{"compound": "a 5-atom Ni cluster on W(110), with half a layer of O in threefold hollows (2×1)", "system": "unreacted with the surface", "method": "r²SCAN+rVV10", "remark": "this method missed its lab check; a larger cell may hold a lower, longer shape; rests on an intact structure that is metastable against reacting with the surface; the flat form isn't level", "total energy difference, heaped or upright configuration minus flat-lying configuration [eV]": 0.51}
{"compound": "4-atom Ni cluster on CH3-terminated Si(111), with one CH3 per top-layer Si atom", "system": "no reaction with the surface", "method": "r²SCAN+rVV10", "remark": "this method missed its lab check; an atom lies within the surface; the lowest form lies wholly beneath the top layer; the flat form isn't level", "total energy difference, heaped or upright configuration minus flat-lying configuration [eV]": 0.36}
{"compound": "a 5-atom Fe cluster on monolayer 1T-PtSe2", "system": "unreacted with the surface", "method": "r²SCAN+rVV10", "remark": "this method missed its lab check; rests on an intact structure that is metastable against reacting with the surface; the flat form isn't level", "total energy difference, heaped or upright configuration minus flat-lying configuration [eV]": -0.27}